Calculated properties

[AM05] RhCo2Ag [P3m1]: average DOS within approximately ±0.2 eV of the Fermi level = 0.807 states/eV per atom, Fermi-surface average of v_F = 3.659 10⁵ m/s, spin polarisation of the electronic states near the Fermi level = -20.60 %, largest atomic spin magnetic moment = 1.734 μ_B
[WC] GeNi2Pd2Si3 [Pm], (001)-plane biaxial strain: -1.5%: average DOS within approximately ±0.2 eV of the Fermi level = 0.304 states/eV per atom, strain-induced change in total energy = 4.256 meV atom⁻¹, direction-averaged in-plane stress σ_ip (positive for tension) = -3.305 GPa
[DFT (LDA)] GeNi2 [P6_3/mmc], with the lattice vectors of Pd2Ge: average DOS within approximately ±0.2 eV of the Fermi level = 0.943 states/eV per atom, largest atomic spin magnetic moment = 0.000 μ_B
[PW91] NbP [P6_3/mmc], wurtzite starting geometry (remark: doubtful: the k-mesh, or the interpolation on it, may be too coarse): average DOS within approximately ±0.2 eV of the Fermi level = 0.548 states/eV per atom, Fermi-surface average of v_F = 3.296 10⁵ m/s
[DFT-PBEsol] O4TiV [Cmmm], -0.5% axial strain in the [001] direction: average DOS within approximately ±0.2 eV of the Fermi level = 0.449 states/eV per atom, spin polarisation of the electronic states near the Fermi level = 96.40 %, largest atomic spin magnetic moment = 0.732 μ_B, strain-induced change in total energy = 0.306 meV atom⁻¹, applied uniaxial stress (σ > 0 for tension) = -1.979 GPa
[DFT-PBE] HfPtSe6V [P3m1]: average DOS within approximately ±0.2 eV of the Fermi level = 0.321 states/eV per atom, spin polarisation of the electronic states near the Fermi level = 65.82 %, largest atomic spin magnetic moment = 1.766 μ_B
[PBE+D3(BJ)] TaTe2 [R-3m], +1.5% axial strain in the [11-20] direction: average DOS within approximately ±0.2 eV of the Fermi level = 0.639 states/eV per atom, Fermi-surface average of v_F = 4.965 10⁵ m/s, strain-induced change in total energy = 1.559 meV atom⁻¹, applied uniaxial stress (σ > 0 for tension) = 1.400 GPa
[optB88-vdW] NbTi5 [Pmmm] (remark: doubtful: it relaxed to a cell whose proportions differ from the given one's by over 8%): average DOS within approximately ±0.2 eV of the Fermi level = 1.865 states/eV per atom
[DFT-r2SCAN] Cu6MgZn [P4/mmm], (110)-plane biaxial strain: +0.8%: average DOS within approximately ±0.2 eV of the Fermi level = 0.285 states/eV per atom, strain-induced change in total energy = 0.925 meV atom⁻¹, direction-averaged in-plane stress σ_ip (positive for tension) = 1.749 GPa
[DFT-PBE] NbO2 [I4_1/amd]: average DOS within approximately ±0.2 eV of the Fermi level = 0.259 states/eV per atom
[PW91] hcp Pd [P63/mmc] (remark: doubtful: the average over energy may be far from the value at the Fermi level itself, and can even change the other way): average DOS within approximately ±0.2 eV of the Fermi level = 2.388 states/eV per atom
[DFT (LDA)] B4Ir2Mo [Immm]: average DOS within approximately ±0.2 eV of the Fermi level = 0.259 states/eV per atom
[DFT-PBEsol] HfN2Ta [P-3m1]: average DOS within approximately ±0.2 eV of the Fermi level = 0.414 states/eV per atom, Fermi-surface average of v_F = 4.846 10⁵ m/s
[revPBE] BaNbO6SrTi [P4mm], (001)-plane biaxial strain: -1.2%: average DOS within approximately ±0.2 eV of the Fermi level = 0.192 states/eV per atom
[DFT-PBEsol] Ag3Au3Sn2 [Pm]: average DOS within approximately ±0.2 eV of the Fermi level = 0.277 states/eV per atom
[DFT-PBEsol] AsBiCd5P2Zn [Amm2], (001)-plane biaxial strain: -1.5% (remark: doubtful): average DOS within approximately ±0.2 eV of the Fermi level = 0.089 states/eV per atom
[DFT-PBE] NbTe4W [P-6m2]: average DOS within approximately ±0.2 eV of the Fermi level = 0.566 states/eV per atom
[WC] Mo2N3Ta [P-3m1], under 3 GPa pressure: average DOS within approximately ±0.2 eV of the Fermi level = 0.560 states/eV per atom
[DFT-PBE] η-Cu2In [P63/mmc], at 10 GPa: average DOS within approximately ±0.2 eV of the Fermi level = 0.167 states/eV per atom
[WC] CoPd [P3m1], without spin polarization: average DOS within approximately ±0.2 eV of the Fermi level = 2.792 states/eV per atom
[DFT (LDA)] SeZn [P6_3/mmc] (remark: doubtful): average DOS within approximately ±0.2 eV of the Fermi level = 0.116 states/eV per atom
[DFT-r2SCAN] HfNTa [P4/nmm]: average DOS within approximately ±0.2 eV of the Fermi level = 0.418 states/eV per atom
[DFT-PBE] ScTaTi4 [F-43m]: average DOS within approximately ±0.2 eV of the Fermi level = 1.651 states/eV per atom, spin polarisation of the electronic states near the Fermi level = 0.54 %, largest atomic spin magnetic moment = 0.676 μ_B
[DFT (LDA)] HfN2W [P-6m2], with the lattice vectors of TiWN2: average DOS within approximately ±0.2 eV of the Fermi level = 0.204 states/eV per atom, Fermi-surface average of v_F = 3.221 10⁵ m/s